According to LAK on r2SCAN geometries, an O atom (neighbours Zn at 1.93 Å (which has 4 O), In at 2.02 Å (4 O), In at 2.19 Å (5 O); 3.36 Å from the defect) at an O vacancy (charge +1; the missing O was bonded to 2 In and 1 Ga; nearest metals Ga at 1.8 Å, In at 2.1 Å, Zn at 3.3 Å, In at 3.5 Å and In at 3.7 Å) in low-density amorphous InGaZnO₄ (4.75 g/cm³) (remark: not checked against measurements; a learned potential made the glass; this form is never the stable one in HSE06) has an isotropic hyperfine interaction constant of the ¹⁷O nucleus of -28.5 MHz, a principal value of A(¹⁷O) with the smallest magnitude of -16.8 MHz, a principal value of A(¹⁷O) with the second-largest magnitude of -17.3 MHz and a largest-magnitude ¹⁷O A-tensor principal component of -51.5 MHz.

At the HSE06 on r2SCAN geometries level, an O atom (neighbours Ga at 1.84 Å (which has 3 O), Ga at 1.88 Å (4 O), Zn at 2.02 Å (4 O); 3.26 Å from the defect) at an O vacancy holding one H (charge 0; as H on metal; the missing O was bonded to 2 Ga and 1 Zn; nearest metals Zn at 1.4 Å, Ga at 1.9 Å, Ga at 2.3 Å, Zn at 3.1 Å and Zn at 3.7 Å) in non-crystalline In–Ga–Zn oxide with [In]:[Ga]:[Zn] = 1:3:2 (remark: not checked against measurements; a learned potential made the glass; this form is never the stable one in HSE06) shows an isotropic hyperfine interaction constant of the ¹⁷O nucleus of -34.0 MHz, a principal value of A(¹⁷O) with the smallest magnitude of -23.4 MHz, a principal value of A(¹⁷O) with the second-largest magnitude of -23.8 MHz and a largest-magnitude ¹⁷O A-tensor principal component of -54.9 MHz.

At the r²SCAN level, an O atom (neighbours Zn at 1.94 Å (which has 5 O), Zn at 1.97 Å (4 O), Zn at 2.12 Å (4 O), In at 2.14 Å (4 O); 3.42 Å from the defect) at an O vacancy holding two H (charge +1; as H2; the missing O was bonded to 2 In and 2 Zn; nearest metals In at 2.1 Å, Zn at 2.3 Å, In at 2.6 Å, Zn at 3.0 Å and Ga at 3.4 Å) in non-crystalline In–Ga–Zn oxide with [In]:[Ga]:[Zn] = 1:1:2 (remark: not checked against measurements; a learned potential made the glass; it may ionize in a larger cell; this form is never the stable one in HSE06) shows an isotropic hyperfine interaction constant of the ¹⁷O nucleus of -83.0 MHz, a principal value of A(¹⁷O) with the smallest magnitude of -69.0 MHz, a principal value of A(¹⁷O) with the second-largest magnitude of -70.0 MHz and a largest-magnitude ¹⁷O A-tensor principal component of -110 MHz.

According to HSE06 on r2SCAN geometries, an O atom (neighbours Ga at 1.84 Å (which has 4 O), Zn at 1.86 Å (3 O), In at 2.14 Å (5 O); 2.74 Å from the defect) at an O vacancy (charge +1; the missing O was bonded to 1 In and 3 Zn; nearest metals Zn at 1.7 Å, Zn at 1.7 Å, Zn at 1.9 Å, In at 2.4 Å and Ga at 3.6 Å) in non-crystalline In–Ga–Zn oxide with [In]:[Ga]:[Zn] = 1:1:4 (remark: not checked against measurements; a learned potential made the glass; this form is never the stable one in HSE06) has an isotropic hyperfine interaction constant of the ¹⁷O nucleus of -28.3 MHz, a principal value of A(¹⁷O) with the smallest magnitude of -18.9 MHz, a principal value of A(¹⁷O) with the second-largest magnitude of -19.4 MHz and a largest-magnitude ¹⁷O A-tensor principal component of -46.6 MHz.

At the HSE06 on r2SCAN geometries level, an O atom (neighbours Ga at 1.84 Å (which has 4 O), Ga at 1.87 Å (2 O), Ga at 1.89 Å (4 O); 2.82 Å from the defect) at an O vacancy holding one H (charge 0; as H on metal; the missing O was bonded to 3 Ga; nearest metals Ga at 1.6 Å, Ga at 1.8 Å, Ga at 2.3 Å, Ga at 3.4 Å and Ga at 3.5 Å) in amorphous Ga-Zn-O with Ga:Zn = 5:1 (remark: not checked against measurements; a learned potential made the glass; this form is never the stable one in HSE06) shows an isotropic hyperfine interaction constant of the ¹⁷O nucleus of -48.8 MHz, a principal value of A(¹⁷O) with the smallest magnitude of -42.1 MHz, a principal value of A(¹⁷O) with the second-largest magnitude of -42.3 MHz and a largest-magnitude ¹⁷O A-tensor principal component of -61.9 MHz.

At the HSE06 on r2SCAN geometries level, an O atom (neighbours Ga at 1.87 Å (which has 4 O), Zn at 1.93 Å (3 O), Zn at 2.00 Å (3 O), Zn at 2.11 Å (4 O); 2.87 Å from the defect) at an O vacancy (charge +1; the missing O was bonded to 4 Zn; nearest metals Zn at 1.8 Å, Zn at 2.1 Å, Zn at 2.3 Å, Zn at 2.5 Å and Zn at 3.4 Å) in amorphous Ga-Zn-O with Ga:Zn = 1:5 (remark: not checked against measurements; a learned potential made the glass; this form is never the stable one in HSE06) shows an isotropic hyperfine interaction constant of the ¹⁷O nucleus of -81.0 MHz, a principal value of A(¹⁷O) with the smallest magnitude of -70.0 MHz, a principal value of A(¹⁷O) with the second-largest magnitude of -70.0 MHz and a largest-magnitude ¹⁷O A-tensor principal component of -101 MHz.

At the r²SCAN level, an O atom (neighbours Ga at 1.81 Å (which has 4 O), Ga at 1.96 Å (5 O), Ga at 2.01 Å (4 O); 2.83 Å from the defect) at an O vacancy holding two H (charge +1; as one H on metal and a hydroxyl; the missing O was bonded to 3 Ga; nearest metals Ga at 1.9 Å, Ga at 1.9 Å, Ga at 2.5 Å, Ga at 3.3 Å and Ga at 3.5 Å) in amorphous Ga2O3 (remark: not checked against measurements; a learned potential made the glass; this form is never the stable one in HSE06) shows an isotropic hyperfine interaction constant of the ¹⁷O nucleus of -102 MHz, a principal value of A(¹⁷O) with the smallest magnitude of -88.0 MHz, a principal value of A(¹⁷O) with the second-largest magnitude of -88.0 MHz and a largest-magnitude ¹⁷O A-tensor principal component of -130 MHz.

According to LAK on r2SCAN geometries, an O atom (neighbours Ga at 1.90 Å (which has 4 O), Ga at 1.91 Å (3 O), Zn at 2.04 Å (4 O), Zn at 2.30 Å (5 O); 2.41 Å from the defect) at an O vacancy (charge +1; the missing O was bonded to 2 Ga and 1 Zn; nearest metals Ga at 1.6 Å, Zn at 2.6 Å, Ga at 2.7 Å, Ga at 3.1 Å and Zn at 3.2 Å) in amorphous Ga-Zn oxide (Ga:Zn = 1:1) (remark: not checked against measurements; a learned potential made the glass; this form is never the stable one in HSE06) has an isotropic hyperfine interaction constant of the ¹⁷O nucleus of -98.0 MHz, a principal value of A(¹⁷O) with the smallest magnitude of -88.0 MHz, a principal value of A(¹⁷O) with the second-largest magnitude of -88.0 MHz and a largest-magnitude ¹⁷O A-tensor principal component of -118 MHz.